First-principles data

Compound & Symmetry & Case & Functional & Calculated band gap E$_{g}$ [eV] \\
\hline
In$_{2}$AlAs$_{3}$ (indium aluminum arsenide) & Cc & - & HSE06@PBE & 1.05 \\
CsCdI$_{2}$Br & Pmmm & - & PBEsol+D3 & 1.33 \\
Sc5In2N7 & I4/mmm & +2% biaxial strain in the (110) plane, other dimensions held & DFT-PBE & 0.29 \\
ordered Si$_{0.625}$Ge$_{0.375}$ & P-43m & - & DFT-r2SCAN & 0.70 \\